The reaction HCl(g) → HCl(surface, split or whole) on structurally rearranged OH-functionalized amorphous SiO₂ that has adsorbed 5.5 HCl molecules per square nanometer (in-plane supercell area: 1.45 nm2) was studied in HSE06//r²SCAN+rVV10 (remark: not checked against measurements; a rebuilt layer, which a real surface needn't reach; one patch of a glass that a learned potential made), where its avg. reaction energy, zero to current coverage equals -0.24 eV and its interval-averaged reaction energy (coverage from 4.1/nm² to the current coverage) equals 0.06 eV. Within r²SCAN+rVV10, the reaction NH3(g) → N(surface) + 3/2 H2(g) on N-adsorbed Al(110) (θ = 6.7 N/nm², initially adsorbate-free surface) (in-plane supercell area: 0.90 nm2) (remark: this method missed its lab check; a rebuilt layer, which a real surface needn't reach) is found to have an avg. reaction energy, zero to current coverage of -0.93 eV. Within r²SCAN+rVV10, the reaction HCl(g) → HCl(surface, split or whole) on AlN(10-10), with one OH on each top Al and one H on each top N, after adsorbing 4.3 HCl per nm² (in-plane supercell area: 0.93 nm2) (remark: not checked against measurements; a rebuilt layer, which a real surface needn't reach; the starting surface has a lower form) is found to have an avg. reaction energy, zero to current coverage of -1.23 eV and an interval-averaged reaction energy (coverage from 2.2/nm² to the current coverage) of -1.28 eV. The reaction O(surface) + 2 HF(g) → 2 F(surface) + H2O(g) on initially bare anatase TiO2(101), after replacing 3.4 O per nm² by 2 F each (1.16 nm² cell) was studied in r²SCAN+rVV10 (remark: not checked against measurements), where its avg. reaction energy, zero to current coverage equals -1.54 eV and its interval-averaged reaction energy (coverage from 2.6/nm² to the current coverage) equals -1.52 eV. The reaction O(surface) + Br2(g) → 2 Br(surface) + 1/2 O2(g) on (111)-oriented bixbyite In₂O₃ with 3.4 oxygen atoms per nm² of its clean surface exchanged for bromine at 2 Br per O (in-plane supercell area: 1.78 nm2) was studied in r²SCAN+rVV10 (remark: not checked against measurements; a rebuilt layer, which a real surface needn't reach), where its avg. reaction energy, zero to current coverage equals -1.19 eV. The reaction HF(g) → HF(surface, split or whole) on initially bare amorphous Al2O3, after adsorbing 9.9 HF per nm² (1.11 nm² cell) was studied in rev-vdW-DF2//r²SCAN+rVV10 (remark: not checked against measurements; a rebuilt layer, which a real surface needn't reach; one patch of a glass that a learned potential made; the slab may be too thin), where its avg. reaction energy, zero to current coverage equals -1.45 eV and its interval-averaged reaction energy (coverage from 7.2/nm² to the current coverage) equals -1.20 eV. The reaction Cl(g) → Cl(surface) on monolayer MoS2, after adsorbing 11.5 Cl per nm² (1.40 nm² cell) was studied in RPBE//r²SCAN+rVV10 (remark: not checked against measurements; a rebuilt layer, which a real surface needn't reach), where its avg. reaction energy, zero to current coverage equals -0.97 eV. The reaction OH(surface) + 1/2 Br2(g) → Br(surface) + 1/2 O2(g) + 1/2 H2(g) on amorphous HfO₂ surface with a starting OH density of 6.7 nm⁻², of which 1.7 nm⁻² has been replaced by bromine (in-plane supercell area: 1.20 nm2) was studied in r²SCAN+rVV10 (remark: not checked against measurements; a rebuilt layer, which a real surface needn't reach; one patch of a glass that a learned potential made), where its avg. reaction energy, zero to current coverage equals 1.34 eV. Within rev-vdW-DF2//r²SCAN+rVV10, the reaction H(g) → H(surface) on H-adsorbed Cu(111) (θ = 1.5 H/nm², initially adsorbate-free surface) (in-plane supercell area: 0.66 nm2) (remark: r2SCAN+rVV10 missed its lab check) is found to have an avg. reaction energy, zero to current coverage of -2.63 eV. Within HSE06//r²SCAN+rVV10, the reaction 1/2 H2(g) → H(surface) on H-adsorbed Si(111) (θ = 15.6 H/nm², clean starting surface: 2×2 with adatoms and rest atoms) (in-plane supercell area: 1.53 nm2) (remark: r2SCAN+rVV10 missed its lab check on metals; a rebuilt layer, which a real surface needn't reach) is found to have an avg. reaction energy, zero to current coverage of -0.52 eV and an interval-averaged reaction energy (coverage from 11.7/nm² to the current coverage) of 0.14 eV. The reaction HF(g) → F(surface) + 1/2 H2(g) on initially bare Si0.5Ge0.5(100), with buckled dimers (p(2×2)), after adsorbing 16.3 F per nm² (in-plane supercell area: 1.23 nm2) was studied in r²SCAN+rVV10 (remark: this method missed its lab check on metals; a rebuilt layer, which a real surface needn't reach; one random arrangement of the alloy), where its avg. reaction energy, zero to current coverage equals -1.55 eV. The reaction N(g) → N(surface) on N adsorbed on clean Ge(100)-p(2×2) with tilted dimers, 12.5 atoms/nm² (in-plane supercell area: 1.28 nm2) was studied in r²SCAN+rVV10 (remark: this method missed its lab check on metals; a rebuilt layer, which a real surface needn't reach), where its avg. reaction energy, zero to current coverage equals -4.77 eV.